Computed values

[PET-MAD-S 1.6 (machine-learned potential)] Ca8 Mg2 Rh1 in C2/m: formation enthalpy = -0.11 eV per atom
[HSE06 hybrid DFT] Ag2S in P212121 (remark: doubtful: it includes the strain energy of another functional's geometry): formation enthalpy = -0.09 eV per atom [experiment: Ag2S (rhombic, P21/c): formation enthalpy = -32 kJ/mol (298 K)]